formula  space group  system  theory  remark  average outward relaxation of the first-neighbor shell around the defect [Å]  max. displacement of host atoms [Å]
Fe2Co3  I4/mmm  neutral Co vacancy (14-fold site), 25-atom cell  DFT (PBE)  -  -0.027  0.071
ordered Sn0.2Si0.8C  P3m1  V_C^{×} (site 2 of 5), 30-atom host supercell  DFT (PBEsol)  -  -0.097  0.164
MnO  R-3m  neutral Mn vacancy, under +4.5% of biaxial strain in the (0001) plane, 32-atom cell  DFT (PBE)  -  0.233  0.491
ordered Zr0.25Ti0.75O2  Pm  V_O^{×} (site 7 of 8), 24-atom host supercell  DFT (PBE)  -  -0.035  0.164
phoenicochroite (CrPb2O5)  -  V_O^{×} (site 3 of 4), 32-atom host supercell  DFT (r2SCAN)  -  -0.302  2.493
gamma-gallium selenide  R3m  V_Ga^{×} (site 2 of 2), 28-atom host supercell  PBE+D3(BJ)  -  -0.351  1.224
GaAlO3  Cm  neutral Ga-on-Al antisite (6-fold site), 30-atom cell  DFT (PBE)  -  0.064  0.086
Sb2OTe2  C2/m  neutral O vacancy, 30-atom cell  PBE+D3(BJ)  -  0.052  0.166
TaMo2CrN4  P3m1  Ta_Cr^{×}, 32-atom host supercell  DFT (PBEsol)  doubtful  0.053  0.103
Heusler MnCo2Si  Fm-3m  V_Si^{×}, 32-atom host supercell  DFT (LDA)  -  0.005  0.043
ordered In0.5Ga0.5As  P3m1  As_Ga^{×}, 36-atom host supercell  DFT (PBE)  -  0.103  0.141
Ce2LaO3  P-3m1  V_O^{×} (next to 6 Ce), 24-atom host supercell  DFT (PBEsol)  -  0.028  0.028